Simulation summary

Formula & System & Functional & Remark & Result \\
\hline
clean (10-10) surface of InN & neutral B atom on In's site, in-plane supercell area 1.61 nm² & rev-vdW-DF2//r2SCAN+rVV10 & r2SCAN+rVV10 missed its lab check & segregation energy from the sixth atomic layer to the top atomic layer (negative if favourable) -2.33 eV; segregation energy from the sixth atomic layer to the second atomic layer (negative if favourable) -0.98 eV; segregation energy from the sixth atomic layer to the third atomic layer (negative if favourable) -0.19 eV; segregation energy from the sixth atomic layer to the fourth atomic layer (negative if favourable) -0.15 eV \\
clean GaP(110) & neutral Bi atom on P's site, 1.25 nm² cell & r2SCAN+rVV10 & this method missed its lab check & segregation energy from the sixth atomic layer to the top atomic layer (negative if favourable) -1.36 eV; segregation energy from the sixth atomic layer to the second atomic layer (negative if favourable) -0.22 eV; segregation energy from the sixth atomic layer to the third atomic layer (negative if favourable) -0.18 eV; segregation energy from the sixth atomic layer to the fourth atomic layer (negative if favourable) -0.05 eV \\
clean (110) surface of GaP & neutral Zn atom on Ga's site, in-plane supercell area 1.25 nm² & r2SCAN+rVV10 & this method missed its lab check & segregation energy from the sixth atomic layer to the top atomic layer (negative if favourable) -0.27 eV; segregation energy from the sixth atomic layer to the second atomic layer (negative if favourable) -0.03 eV; segregation energy from the sixth atomic layer to the third atomic layer (negative if favourable) -0.06 eV; segregation energy from the sixth atomic layer to the fourth atomic layer (negative if favourable) -0.02 eV \\
clean (110) surface of GaP & neutral O atom on P's site, in-plane supercell area 1.25 nm² & rev-vdW-DF2//r2SCAN+rVV10 & r2SCAN+rVV10 missed its lab check & segregation energy from the sixth atomic layer to the top atomic layer (negative if favourable) -0.96 eV; segregation energy from the sixth atomic layer to the second atomic layer (negative if favourable) -0.31 eV \\
clean (110) surface of InAs & neutral Mg atom on In's site, in-plane supercell area 1.57 nm² & r2SCAN+rVV10 & this method missed its lab check & segregation energy from the sixth atomic layer to the top atomic layer (negative if favourable) 0.05 eV; segregation energy from the sixth atomic layer to the second atomic layer (negative if favourable) 0.06 eV; segregation energy from the sixth atomic layer to the third atomic layer (negative if favourable) 0.01 eV; segregation energy from the sixth atomic layer to the fourth atomic layer (negative if favourable) -0.01 eV \\
clean (110) surface of InAs & neutral Se atom on As's site, in-plane supercell area 1.57 nm² & HSE06-D3(BJ)//r2SCAN+rVV10 & r2SCAN+rVV10 missed its lab check; its electronic state is in doubt; may include the trapping of the dopant's carrier & segregation energy from the sixth atomic layer to the top atomic layer (negative if favourable) -0.76 eV; segregation energy from the sixth atomic layer to the second atomic layer (negative if favourable) -0.26 eV; segregation energy from the sixth atomic layer to the third atomic layer (negative if favourable) -0.05 eV; segregation energy from the sixth atomic layer to the fourth atomic layer (negative if favourable) -0.02 eV \\
clean GaAs(110) under +3.0% biaxial strain & neutral Zn atom on Ga's site, in-plane supercell area 1.44 nm² & r2SCAN+rVV10 & this method missed its lab check & segregation energy from the sixth atomic layer to the top atomic layer (negative if favourable) -0.23 eV; segregation energy from the sixth atomic layer to the second atomic layer (negative if favourable) 0.00 eV; segregation energy from the sixth atomic layer to the third atomic layer (negative if favourable) -0.07 eV; segregation energy from the sixth atomic layer to the fourth atomic layer (negative if favourable) -0.03 eV \\
clean (110) surface of GaAs & neutral Sn atom on Ga's site, in-plane supercell area 1.35 nm² & rev-vdW-DF2//r2SCAN+rVV10 & r2SCAN+rVV10 missed its lab check & segregation energy from the sixth atomic layer to the top atomic layer (negative if favourable) -0.99 eV; segregation energy from the sixth atomic layer to the second atomic layer (negative if favourable) -0.36 eV; segregation energy from the sixth atomic layer to the third atomic layer (negative if favourable) -0.21 eV; segregation energy from the sixth atomic layer to the fourth atomic layer (negative if favourable) -0.12 eV \\
clean InAs(110) & neutral Zn atom on In's site, 1.57 nm² cell & HSE06-D3(BJ)//r2SCAN+rVV10 & r2SCAN+rVV10 missed its lab check; its electronic state is in doubt & segregation energy from the sixth atomic layer to the top atomic layer (negative if favourable) -0.26 eV; segregation energy from the sixth atomic layer to the second atomic layer (negative if favourable) 0.09 eV; segregation energy from the sixth atomic layer to the third atomic layer (negative if favourable) -0.01 eV; segregation energy from the sixth atomic layer to the fourth atomic layer (negative if favourable) -0.01 eV \\
clean (110) surface of AlSb & neutral As atom on Sb's site, in-plane supercell area 1.61 nm² & rev-vdW-DF2//r2SCAN+rVV10 & r2SCAN+rVV10 missed its lab check & segregation energy from the sixth atomic layer to the top atomic layer (negative if favourable) 0.14 eV; segregation energy from the sixth atomic layer to the second atomic layer (negative if favourable) -0.02 eV; segregation energy from the sixth atomic layer to the third atomic layer (negative if favourable) 0.05 eV; segregation energy from the sixth atomic layer to the fourth atomic layer (negative if favourable) 0.00 eV \\
clean AlSb(110) & neutral In atom on Al's site, 1.61 nm² cell & rev-vdW-DF2//r2SCAN+rVV10 & r2SCAN+rVV10 missed its lab check & segregation energy from the sixth atomic layer to the top atomic layer (negative if favourable) -0.33 eV; segregation energy from the sixth atomic layer to the second atomic layer (negative if favourable) -0.08 eV; segregation energy from the sixth atomic layer to the third atomic layer (negative if favourable) -0.02 eV; segregation energy from the sixth atomic layer to the fourth atomic layer (negative if favourable) -0.01 eV \\
clean InSb(110) & neutral Ge atom on In's site, 1.80 nm² cell & rev-vdW-DF2//r2SCAN+rVV10 & r2SCAN+rVV10 missed its lab check & segregation energy from the sixth atomic layer to the top atomic layer (negative if favourable) -0.18 eV; segregation energy from the sixth atomic layer to the second atomic layer (negative if favourable) -0.08 eV; segregation energy from the sixth atomic layer to the third atomic layer (negative if favourable) -0.07 eV; segregation energy from the sixth atomic layer to the fourth atomic layer (negative if favourable) 0.00 eV \\
clean (110) surface of GaSb & neutral Sn atom on Ga's site, in-plane supercell area 1.58 nm² & HSE06-D3(BJ)//r2SCAN+rVV10 & r2SCAN+rVV10 missed its lab check; its electronic state is in doubt & segregation energy from the sixth atomic layer to the top atomic layer (negative if favourable) -1.03 eV; segregation energy from the sixth atomic layer to the second atomic layer (negative if favourable) -0.40 eV; segregation energy from the sixth atomic layer to the third atomic layer (negative if favourable) -0.30 eV; segregation energy from the sixth atomic layer to the fourth atomic layer (negative if favourable) -0.19 eV \\